Simulation summary

With r2SCAN ΔSCF on r2SCAN+rVV10 geometries, we obtain for an O atom (bonded to C; O-C 1.15 Å) of intact adsorbed Mo(CO)6 on adsorbate-free hexagonal La2O3(0001) (adsorbate coverage of 0.83 per nm²) (remark: its lab check passed, but had no case like this; the substrate's O line converged slowly; a bond of the surface opens) an initial-state part of BE(O 1s) − BE(substrate O 1s) of 3.25 eV.